First-principles data

Within ωB97M-V//r2SCAN+rVV10, the reaction NH3(g) + CH3* → NH2* + CH4(g) (exchange with a surface group; the molecule's H atom bonds to the surface group's C atom, and the rest of the molecule stays on the surface) at a surface Ga atom on GaN(0001) with co-adsorbed H on surrounding sites (H adatoms at 0.75 per surface atom, one of them on an adjacent Ga, 1.05 nm² cell) (remark: not checked against measurements) is found to have an activation barrier relative to the adsorbed state of 1.68 eV, a transition-state energy relative to the separated reactants of -0.29 eV and a reverse activation energy from the adsorbed products of 0.38 eV.

Within binary-encounter-Bethe (BEB) theory on Hartree-Fock orbitals with an ωB97M-V threshold, gaseous LaCl2(NCO) (name: dichloro(isocyanato)lanthanum) (remark: not checked against measurements; Hartree-Fock's electronic state may differ from DFT's) is found to have a Maxwellian electron-impact ionization rate coefficient at T_e = 2 eV of 2.5e-16 m³/s, a Maxwellian electron-impact ionization rate coefficient at T_e = 3 eV of 2.5e-15 m³/s, a Maxwellian electron-impact ionization rate coefficient at T_e = 5 eV of 1.8e-14 m³/s and a Maxwellian electron-impact ionization rate coefficient at T_e = 10 eV of 9.9e-14 m³/s.